DFT results

crystal  case  functional  remark  stable defect charge at EF − EV = 0, with EV that of a-In2O3 [e]  equilibrium charge state at EF = EC in a-In2O3 [e]
O vacancy with 2 N in place of 2 O beside it near the interface of amorphous HfO2 on amorphous In2O3  0.6 Å into the amorphous In2O3 from interface 1  hybrid DFT (HSE06)  one site in one model; shallow levels aren't counted; the defect moves or rebonds away from this site; a nearby site is lower; a lower state of another sort isn't counted; includes a wider rearrangement of the stack  4  3